Computed values

the hexagonal Hf5 Sc1(11-21) surface [P-62m] was studied in r2SCAN, where its surface energy per unit area equals 1.89 J/m^2.

Within HSE06, orthorhombic O4 Pt1 Zn2 [Imma] is found to have a calculated bandgap of 2.34 eV.

Within r2SCAN, tetragonal ordered Mg0.25Hg0.75S [I-42m] is found to have a modulus of rigidity of 16 GPa and a modulus of elasticity in tension of 44 GPa.

cubic Ba1 Ni1 O6 Sr1 W1 [F-43m] was studied in r²SCAN+U (remark: without scattering by spins), where its a-axis lattice thermal conductivity κ_lat at 300 K (r2SCAN+U, phonon BTE) equals 2.22 W/m-K, its lattice contribution to the thermal conductivity along b at 300 K (Peierls–Boltzmann equation, r2SCAN with a Hubbard U correction) equals 2.22 W/m-K, its c-axis lattice thermal conductivity at 300 K from the Boltzmann transport equation with r2SCAN+U equals 2.22 W/m-K, its largest principal value of the r2SCAN+U BTE lattice thermal conductivity tensor at 300 K equals 2.22 W/m-K and its κ_l,avg (300 K, isotopically pure, BTE, r²SCAN+U) equals 2.24 W/m-K.

Within r2SCAN, Ba3Sb2O [Pbam] is found to have a ΔE_f of -1.76 eV atom⁻¹.

the orthorhombic Ca1 Si1 Sr1(1 0 0) surface [Pnma] was studied in r²SCAN+rVV10, where its ionization potential (IP) equals 2.29 eV.

tetragonal Be2 Ca1 N2 [I4/mcm] was studied in rev-vdW-DF2, where its density equals 2.74 g/cm3 and its energy relative to the most stable decomposition products equals -79 meV atom⁻¹.

monoclinic Ba2 H6 Ni1 O6 [P21/c] was studied in r²SCAN+U, where its density equals 4.57 g/cm3 and its energy relative to the most stable decomposition products equals -11 meV atom⁻¹.